Calculated properties

r²SCAN predicts that Ag1 Cu5 Ta2 (space group P4/mmm) has a cell volume per atom of 13.6 A^3/atom.